Simulation summary

Co2Lu2Mn (Immm, No. 71) by PBEsol+DMFT => largest local d moment surviving at long times in the paramagnet 2.571 μ_B, largest equal-time local magnetic moment of any d shell 3.009 μ_B
zinc-blende CoN by PBEsol+DMFT => largest local d moment surviving at long times in the paramagnet 0.303 μ_B, largest equal-time local magnetic moment of any d shell 1.639 μ_B, quasiparticle mass enhancement 1.457
CdHfRu2 (P4/mmm, No. 123) by PBEsol+DMFT => largest local d moment surviving at long times in the paramagnet 0.246 μ_B, largest equal-time local magnetic moment of any d shell 1.461 μ_B, quasiparticle mass enhancement 1.324
Ca2Co3Cu (R-3m, No. 166), at the lattice parameters of Ca2Co3Au by PBEsol+DMFT => largest local d moment surviving at long times in the paramagnet 1.009 μ_B, largest equal-time local magnetic moment of any d shell 1.615 μ_B, quasiparticle mass enhancement 3.695
NbW (Cmme) by PBEsol+DMFT => largest local d moment surviving at long times in the paramagnet 0.093 μ_B, largest equal-time local magnetic moment of any d shell 1.724 μ_B, quasiparticle mass enhancement 1.054
FeCoNi4 (Pmm2) by PBEsol+DMFT => largest local d moment surviving at long times in the paramagnet 2.329 μ_B, largest equal-time local magnetic moment of any d shell 2.643 μ_B
AlInPdRu (F-43m, No. 216) by PBEsol+DMFT => largest local d moment surviving at long times in the paramagnet 0.111 μ_B, largest equal-time local magnetic moment of any d shell 1.415 μ_B, quasiparticle mass enhancement 1.151
AuNiSn4 (P4/mmm, No. 123) by PBEsol+DMFT => largest local d moment surviving at long times in the paramagnet 0.053 μ_B, largest equal-time local magnetic moment of any d shell 0.952 μ_B, quasiparticle mass enhancement 1.074
SrNiAlGe2 (I4mm) by PBEsol+DMFT => largest local d moment surviving at long times in the paramagnet 0.034 μ_B, largest equal-time local magnetic moment of any d shell 0.963 μ_B, quasiparticle mass enhancement 1.075
Nb3Pd (Cmmm, No. 65) by PBEsol+DMFT => largest local d moment surviving at long times in the paramagnet 0.111 μ_B, largest equal-time local magnetic moment of any d shell 1.751 μ_B, quasiparticle mass enhancement 1.110
InMnSn (I4mm, No. 107) by PBEsol+DMFT => largest local d moment surviving at long times in the paramagnet 3.309 μ_B, largest equal-time local magnetic moment of any d shell 3.485 μ_B
L1₂-ordered AgPd3 by PBEsol+DMFT => largest local d moment surviving at long times in the paramagnet 0.095 μ_B, largest equal-time local magnetic moment of any d shell 0.681 μ_B, quasiparticle mass enhancement 1.195
GeMo3Si2 (P4/mmm, No. 123) by PBEsol+DMFT => largest local d moment surviving at long times in the paramagnet 0.231 μ_B, largest equal-time local magnetic moment of any d shell 1.772 μ_B, quasiparticle mass enhancement 1.163
TiWGe2Si2 (F222) by PBEsol+DMFT => largest local d moment surviving at long times in the paramagnet 0.103 μ_B, largest equal-time local magnetic moment of any d shell 1.632 μ_B, quasiparticle mass enhancement 1.064
CP2V2 (C2/m, No. 12) by PBEsol+DMFT => largest local d moment surviving at long times in the paramagnet 0.088 μ_B, largest equal-time local magnetic moment of any d shell 1.768 μ_B, quasiparticle mass enhancement 1.144
Cu3Au-type Ir3Nb, +0.75% biaxial strain parallel to (001) by PBEsol+DMFT => largest local d moment surviving at long times in the paramagnet 0.040 μ_B, largest equal-time local magnetic moment of any d shell 1.691 μ_B, quasiparticle mass enhancement 1.011
S5SeTi3 (Cm, No. 8), at the lattice parameters of Hf3S5Se by PBEsol+DMFT => largest local d moment surviving at long times in the paramagnet 0.026 μ_B, largest equal-time local magnetic moment of any d shell 1.419 μ_B
α-Ti (P63/mmc, No. 194) by PBEsol+DMFT => largest local d moment surviving at long times in the paramagnet 0.145 μ_B, largest equal-time local magnetic moment of any d shell 1.680 μ_B, quasiparticle mass enhancement 1.214
MnIr2 (Cmmm), +3.6% uniaxial strain along [010] by PBEsol+DMFT => largest local d moment surviving at long times in the paramagnet 2.780 μ_B, largest equal-time local magnetic moment of any d shell 3.198 μ_B
CrFe2Pd2 (I4/mmm, No. 139), 4.5 GPa by PBEsol+DMFT => largest local d moment surviving at long times in the paramagnet 2.237 μ_B, largest equal-time local magnetic moment of any d shell 2.709 μ_B
ZrTi5O6 (P-62m) by PBEsol+DMFT => largest local d moment surviving at long times in the paramagnet 0.030 μ_B, largest equal-time local magnetic moment of any d shell 1.458 μ_B, quasiparticle mass enhancement 1.206
CN3Ta2V2 (P3m1, No. 156) by PBEsol+DMFT => largest local d moment surviving at long times in the paramagnet 0.213 μ_B, largest equal-time local magnetic moment of any d shell 1.720 μ_B, quasiparticle mass enhancement 1.185
Lu2PdAg (P4/mmm) by PBEsol+DMFT => largest local d moment surviving at long times in the paramagnet 0.020 μ_B, largest equal-time local magnetic moment of any d shell 0.767 μ_B, quasiparticle mass enhancement 1.004
Al2Co3Zr (P4/mmm, No. 123) by PBEsol+DMFT => largest local d moment surviving at long times in the paramagnet 0.169 μ_B, largest equal-time local magnetic moment of any d shell 1.402 μ_B, quasiparticle mass enhancement 1.356